ωB97M-V//ωB97X-D3(BJ) predicts that gaseous Mg(allyl) (name: (allyl)magnesium) has a proportion of Mg 3s character in the vertically ionised molecular orbital of 82 %, a proportion of C 2p character in the vertically ionised molecular orbital of 9 %, a portion of the vertically ionised orbital falling outside the shells occupied in the free atoms of 7 % and a root-mean-square orbital radius r_rms of the electron removed by vertical ionization of 1.9 angstrom.